Calculated properties

## Ca$_{2}$LaNbO$_{6}$ (R3), +1% equibiaxial strain in (0001)
DFT (r2SCAN) results
lattice constant a: 5.829 Å
lattice constant c: 14.81 Å
density: 4.663 g/cm³
mean distance to the nearest neighbour: 2.107 Å
shortest distance from Nb to its first shell of neighbours: 1.954 Å
longest distance from Nb to its first shell of neighbours: 2.090 Å

## Al$_{3}$AsInSb$_{3}$ (Pm)
DFT (r2SCAN) results
lattice constant a: 7.522 Å
lattice constant b: 4.343 Å
lattice constant c: 7.548 Å
density: 4.540 g/cm³
mean distance to the nearest neighbour: 2.600 Å
β of the conventional cell: 109.4 °

## AlIn$_{2}$N$_{5}$Y$_{2}$ (R$\bar{3}$m)
hybrid DFT (HSE06) results
lattice constant a: 3.299 Å
lattice constant c: 39.51 Å
density: 6.747 g/cm³
mean distance to the nearest neighbour: 2.296 Å

## Sr4SSe3 (Pmmm)
DFT (r2SCAN) results
lattice constant a: 4.393 Å
lattice constant b: 6.221 Å
lattice constant c: 8.795 Å
density: 4.279 g/cm³
mean distance to the nearest neighbour: 3.088 Å

## SiGe (P21), -1% uniaxial strain along [100]
DFT (r2SCAN) results
lattice constant a: 5.748 Å
lattice constant b: 6.952 Å
lattice constant c: 5.824 Å
density: 4.311 g/cm³
mean distance to the nearest neighbour: 2.405 Å
shortest distance from Ge to its first shell of neighbours: 2.401 Å

## RhPt5 (Cmmm)
DFT (r2SCAN) results
lattice constant a: 3.914 Å
lattice constant b: 11.76 Å
lattice constant c: 3.919 Å
density: 19.85 g/cm³
mean distance to the nearest neighbour: 2.756 Å
shortest distance from Pt to its first shell of neighbours: 2.755 Å

## InAl3P2As2 (R3m), -1% biaxial strain in the (0001) plane
DFT (r2SCAN) results
lattice constant a: 3.979 Å
lattice constant c: 39.59 Å
density: 3.740 g/cm³
mean distance to the nearest neighbour: 2.407 Å
shortest distance from P to its first shell of neighbours: 2.353 Å
longest distance from P to its first shell of neighbours: 2.495 Å

## Cd2Sn2PSb3 (C2)
DFT (r2SCAN) results
lattice constant a: 14.05 Å
lattice constant b: 6.436 Å
lattice constant c: 6.376 Å
density: 5.512 g/cm³
mean distance to the nearest neighbour: 2.665 Å
β of the conventional cell: 116.2 °